Computed values

| compound | symmetry | method | Drude plasma frequency [eV] |
|---|---|---|---|
| cubic In4Ge4O13F | #216 | r2SCAN, from the optical spectrum | 2.46 |
| hexagonal Sr6NiIn2 intermetallic | #189 | r2SCAN, from the optical spectrum | 1.85 |
| Ba6O5 | P4/mmm | r2SCAN, from the optical spectrum | 2.33 |
| CaY3O2N2 | I4/mmm | r2SCAN, from the optical spectrum | 4.27 |
| Li3MgHf8Zr4N16 | Fmm2 | r2SCAN, from the optical spectrum | 4.25 |
| monoclinic TaS3 | - | r2SCAN, from the optical spectrum | 2.00 |
| orthorhombic Y3N2F2 | #63 | r2SCAN+D4, from the optical spectrum | 2.11 |
| orthorhombic Mg5In intermetallic | #63 | r2SCAN, from the optical spectrum | 6.57 |
| monoclinic Ge4Mo3N9 | #6 | r2SCAN, from the optical spectrum | 1.54 |
| monoclinic Sr2RhCd intermetallic | #11 | r2SCAN, from the optical spectrum | 3.16 |
| tetragonal Sr2LaMgIr intermetallic | #123 | r2SCAN, from the optical spectrum | 3.28 |
| rhombohedral Ti8C3N5 | #166 | r2SCAN, from the optical spectrum | 6.10 |